Calculated properties

one O atom on defective freestanding ML 1H-MoS2 (single S vacancy in the top plane) / r²SCAN+rVV10 (remark: r2SCAN+rVV10 missed the one such barrier measured; bonds of the sheet break open; the guest pulls one of the sheet's atoms from its place) / transition-state energy for permeation relative to the free atom: -0.73 eV / energy at the penetration saddle point, ½ O2 reference: 2.07 eV / relative energy of the penetration transition state, pristine-sheet adatom reference: 2.65 eV
one B atom on suspended 1H-WSe2 monolayer with a closest-spaced top–bottom pair of Se vacancies / rev-vdW-DF2 on r²SCAN+rVV10 geometries (remark: r2SCAN+rVV10 missed the one such barrier measured; bonds of the sheet break open; partly strain, at r2SCAN+rVV10's lattice constant) / transition-state energy for permeation relative to the free atom: -5.00 eV / relative energy of the penetration transition state, pristine-sheet adatom reference: -2.90 eV